Calculated properties

DFT-PBEsol predicts that an Al-on-Si substitution in Fe5B2Si (Fmmm) (on 1 of 4 sublattice sites) has a near-Fermi-level density of states (DOS, window half-width ≈ 0.4 eV) of 0.902 states/eV per atom, a spin polarisation of the electronic states near the Fermi level of -40.54 %, a net spin magnetization integrated over the cell of 31.24 Bohr magnetons and a largest local spin magnetic moment μ_spin of 1.895 Bohr magnetons.
EV93 gives the platinum titanium niobium sulfide PtTiNb2S8 (P3m1) a near-Fermi-level density of states (DOS, window half-width ≈ 0.4 eV) of 0.359 states/eV per atom.
DFT-PBEsol gives Pt5Cu7 intermetallic (P3m1) a near-Fermi-level density of states (DOS, window half-width ≈ 0.4 eV) of 0.532 states/eV per atom.
hybrid DFT (HSE06) predicts that Sn substituting for In (5-fold site) in In3GeO6 (Cmc21) (1 in 12) has a near-Fermi-level density of states (DOS, window half-width ≈ 0.4 eV) of 0.075 states/eV per atom.
DFT-PBEsol gives Ti3MoRh2 intermetallic (P4/mmm) a near-Fermi-level density of states (DOS, window half-width ≈ 0.4 eV) of 0.763 states/eV per atom.
r2SCAN+SOC predicts that the lanthanum ruthenium silver carbide La2RuAgC (P4/mmm) has a near-Fermi-level density of states (DOS, window half-width ≈ 0.4 eV) of 0.495 states/eV per atom.
optPBE-vdW predicts that PdCu4Au2 intermetallic (P-4m2) has a near-Fermi-level density of states (DOS, window half-width ≈ 0.4 eV) of 0.282 states/eV per atom.
DFT (r2SCAN) gives a Sr-on-Ir substitution in IrSn intermetallic (P-3m1) (on 1 of 18 sublattice sites) a near-Fermi-level density of states (DOS, window half-width ≈ 0.4 eV) of 0.401 states/eV per atom.
optB86b-vdW predicts that neutral antisite Sn on the Si sublattice (site 4 of 5) in Sn2Si5C (Pm) (32 atoms/cell) has a near-Fermi-level density of states (DOS, window half-width ≈ 0.4 eV) of 0.240 states/eV per atom.
BEEF-vdW predicts that Y substituting for Ti in TiRh3 (Pm-3m) (25% Y) has a near-Fermi-level density of states (DOS, window half-width ≈ 0.4 eV) of 0.982 states/eV per atom.
DFT-PBEsol gives a neutral vacant Si site (next to 3 Hf, 5 Si and 2 Ti) in Hf2Ti2GeSi7 (C2) (24 atoms/cell) a near-Fermi-level density of states (DOS, window half-width ≈ 0.4 eV) of 0.468 states/eV per atom.
hybrid DFT (HSE06) gives neutral antisite Al on the Ge sublattice in lanthanum aluminum germanide LaAlGe (P6_3/mmc) (48 atoms/cell) (remark: doubtful) a near-Fermi-level density of states (DOS, window half-width ≈ 0.4 eV) of 0.214 states/eV per atom.
HSEsol gives an Ag-on-In substitution in Ti2In intermetallic (I4/mmm) (on 1 of 9 sublattice sites) a near-Fermi-level density of states (DOS, window half-width ≈ 0.4 eV) of 0.561 states/eV per atom.
hybrid DFT (HSE06) predicts that a neutral vacant N site (site 1 of 5) in Ta5WCN5 (Pm) (24 atoms/cell) has a near-Fermi-level density of states (DOS, window half-width ≈ 0.4 eV) of 0.178 states/eV per atom.
hybrid DFT (HSE06) gives neutral antisite Al on the Ni sublattice (next to 8 Al) in IrNi3CuAl5 intermetallic (P4mm) (40 atoms/cell) a near-Fermi-level density of states (DOS, window half-width ≈ 0.4 eV) of 0.201 states/eV per atom.
optB88-vdW gives Cu5Al4 intermetallic (I4/mmm) a near-Fermi-level density of states (DOS, window half-width ≈ 0.4 eV) of 0.310 states/eV per atom.